Calculated properties

r²SCAN gives La3Fe13B2 (P6/mmm) a shortest Fe–B bond length of 2.13 Å, a distance between nearest iron atoms of 2.52 Å and a shortest La–Fe bond length of 3.01 Å.

r²SCAN predicts that CaNi4B (P6/mmm) has a shortest Ni–B bond length of 2.00 Å, a distance between nearest nickel atoms of 2.46 Å and a shortest Ca–Ni bond length of 2.86 Å.

r2SCAN+U+rVV10 gives CrHBr4 (C2/c) a shortest H–Br bond length of 1.70 Å and a shortest Cr–Br bond length of 2.50 Å.

r2SCAN+rVV10 predicts that NaHgIF2 (P21/m) has a shortest Hg–F bond length of 2.18 Å, a shortest Na–F bond length of 2.23 Å and a shortest Hg–I bond length of 2.64 Å.

r²SCAN predicts that KBiBeF6 (P21/m) has a shortest Be–F bond length of 1.54 Å, a shortest Bi–F bond length of 2.31 Å and a shortest K–F bond length of 2.75 Å.

r²SCAN gives La6Rh3Te (P21/m) a shortest La–Rh bond length of 2.75 Å and a shortest La–Te bond length of 3.37 Å.

r²SCAN gives polarite (Pd2PbBi) a distance between nearest palladium atoms of 2.85 Å, a shortest Pd–Bi bond length of 2.87 Å and a shortest Pd–Pb bond length of 2.88 Å.

r2SCAN+rVV10 predicts that Ba3As2O (Pbam) has a distance between nearest arsenic atoms of 2.48 Å and a shortest Ba–O bond length of 2.55 Å.

r2SCAN+rVV10 predicts that Pb3EuI8 (R-3m) has a shortest Eu–I bond length of 3.23 Å and a shortest Pb–I bond length of 3.24 Å.

r2SCAN+U+rVV10 gives Cs2CdMnCl6 (Fm-3m) a shortest Mn–Cl bond length of 2.53 Å, a shortest Cd–Cl bond length of 2.62 Å and a shortest Cs–Cl bond length of 3.64 Å.

r²SCAN gives Zr4Mo2In3C3 (C2/c) a shortest Mo–C bond length of 2.13 Å, a shortest Zr–C bond length of 2.28 Å and a distance between nearest indium atoms of 2.99 Å.

r²SCAN predicts that Zr3Ti2Co4 (C2/m) has a shortest Ti–Co bond length of 2.38 Å, a distance between nearest cobalt atoms of 2.41 Å and a shortest Zr–Co bond length of 2.55 Å.